| compound | system | theory | remark | result |
|---|---|---|---|---|
| bare Ru(0001) | reaction Ru(tmm)(CO)3 → Ru(tmm)(CO)2* + CO* (Ru(tmm)(CO)3 = tricarbonyl(trimethylenemethane)ruthenium) at a full inhibitor layer of 2,2,6,6-tetramethyl-3,5-heptanedione (enol) (bound by Hthd → C11H19O2* + ½ H2; 1.9 per nm²), less one molecule per cell,, 1.57 nm² cell | r2SCAN+rVV10 | the inhibitors move aside, over an unknown barrier | shorter of the two Ru-C distances involved in the reaction at the transition state 1.89 angstrom; TS Ru···C distance, longer reacting contact 2.39 angstrom; distance between the two reacting ruthenium atoms at the transition state 2.69 angstrom |
| pristine W(110) | reaction Ru(tmm)(CO)3 → Ru(tmm)(CO)2* + CO* (Ru(tmm)(CO)3 = tricarbonyl(trimethylenemethane)ruthenium) at a full inhibitor layer of butanethiol (bound by BuSH → C4H9* + S* + ½ H2; 2.7 per nm²), less one molecule per cell,, A = 1.48 nm² per cell | r2SCAN+rVV10 | an unconfirmed saddle; the inhibitors move aside, over an unknown barrier | reacting Ru-C distance at the transition state 2.46 angstrom; reacting Ru-W distance at the transition state 2.49 angstrom; reacting C-W distance at the transition state 2.15 angstrom |